Computed values

MgCdRh8Zn4Ge2 (space group I4/mmm)
functional: r²SCAN+D3(BJ)-ATM+SOC
formation enthalpy: -0.51 eV atom⁻¹

Mn3Pt12Cu (space group P4/mmm)
functional: rev-vdW-DF2
remark: doubtful: it includes the strain energy of another functional's geometry
formation enthalpy: -0.27 eV atom⁻¹

Cd5BeS5Te (space group P3m1)
functional: DFT-PBEsol
formation enthalpy: -0.54 eV atom⁻¹

TaV2Ni6Zn3 (space group Cmmm)
functional: AM05
remark: doubtful: it includes the strain energy of another functional's geometry
formation enthalpy: -0.26 eV atom⁻¹

Mg2ZnSnSe4 (space group Pmm2)
functional: WC
formation enthalpy: -0.84 eV atom⁻¹

Ba3Sc2HfO9 (space group P-3m1)
functional: rMS-RPBEl
remark: doubtful: it includes the strain energy of another functional's geometry
formation enthalpy: -2.86 eV atom⁻¹

Hf4Ni3Zn (space group P4/mmm)
functional: DFT-r2SCAN
formation enthalpy: -0.34 eV atom⁻¹

Na2Sb2TeSe3 (space group P1)
functional: DFT-PBEsol
formation enthalpy: -0.56 eV atom⁻¹

Al2In2SbTe3 (space group Imm2)
functional: PET-OMat-S (machine-learned potential)
formation enthalpy: -0.18 eV atom⁻¹

MnIn2AlO6 (space group R3)
functional: r²SCAN-L
remark: doubtful: it includes the strain energy of another functional's geometry
formation enthalpy: -2.11 eV atom⁻¹

PbCdSn2Se4 (space group Imma)
functional: mBEEF
remark: doubtful: it includes the strain energy of another functional's geometry
formation enthalpy: -0.39 eV atom⁻¹

SrNbPO2 (space group P4/mmm)
functional: MACE-MPA-0 (machine-learned potential)
formation enthalpy: -2.00 eV atom⁻¹

HfSeTe (space group I212121)
functional: vdW-DF3-opt1
formation enthalpy: -0.72 eV atom⁻¹

CaLa3Se4 (space group Cmmm)
functional: LDA+SOC
remark: doubtful: it includes the strain energy of another functional's geometry
formation enthalpy: -2.03 eV atom⁻¹

ZrSi4C4Sn (space group Cm)
functional: DFT-r2SCAN
remark: doubtful: it includes the strain energy of another functional's geometry
formation enthalpy: 0.11 eV atom⁻¹

BaScPd2Sb2 (space group P-3m1)
functional: LAK
remark: doubtful: it includes the strain energy of another functional's geometry
formation enthalpy: -0.97 eV atom⁻¹

LiHSe (space group Cc)
functional: RPA@r²SCAN
remark: doubtful: it includes the strain energy of another functional's geometry
formation enthalpy: -0.74 eV atom⁻¹

Ti2NbSe3Te3 (space group P3m1)
functional: DFT-HSE06
remark: doubtful: it includes the strain energy of another functional's geometry
formation enthalpy: -0.93 eV atom⁻¹

Pb4SnS2Se3 (space group R-3m)
functional: DFT-PBEsol
formation enthalpy: -0.52 eV atom⁻¹

LiLu2NbO6 (space group P21/c)
functional: r²SCAN+D3(BJ)
formation enthalpy: -3.36 eV atom⁻¹

Ti5Cr (space group Cmmm)
functional: DFT-PBEsol
formation enthalpy: 0.02 eV atom⁻¹

Cs3TeO4F (space group I4/mcm)
functional: DFT-r2SCAN
formation enthalpy: -1.88 eV atom⁻¹

GaB2NP2 (space group P3m1)
functional: DFT-PBEsol
formation enthalpy: -0.47 eV atom⁻¹

Zr2Si2CGe3 (space group Cmm2)
functional: DFT-r2SCAN
formation enthalpy: 0.12 eV atom⁻¹